Calculated properties

| Formula | Space group | Method | Result |
|---|---|---|---|
| Co3Fe | Pm-3m, #221 | DFT (PBEsol) | density of states within about 0.2 eV of the Fermi energy 1.116 states/eV per atom; Fermi-surface average of vF 2.925 10⁵ m/s; spin polarisation of the electronic states near the Fermi level -53.71 %; isotropic shear modulus μ (Hill approximation) 97.70 GPa; Young's modulus (Voigt–Reuss–Hill average) 255.5 GPa; elastic stiffness c11 290.9 GPa |
| O6SnSr2Zr | Fm-3m, #225 | rigid-ion Morse (force field) | mean atomic volume 13.9 Å3/atom |